Sr2Br3Cl (P-4m2) / HSE06 (remark: doubtful: it includes the strain energy of another functional's geometry) / ΔE_mix vs. Fm-3m SrCl2 and Fm-3m SrBr2: 11.62 meV atom⁻¹
Sr4Br7Cl (P-43m) / PBEsol+D3(BJ) (remark: doubtful: it includes the strain energy of another functional's geometry) / ΔE_mix vs. Fm-3m SrCl2 and Fm-3m SrBr2: 6.107 meV atom⁻¹